We ran rVV10 on Sn4Te3S2Se3 in Cm, no. 8 (remark: doubtful: the cell and its end members may not have kept one structure) and found that its mixing enthalpy with respect to P3m1 Sn4S5Se3 and P3m1 Sn4Te5Se3 is 23.39 meV/atom.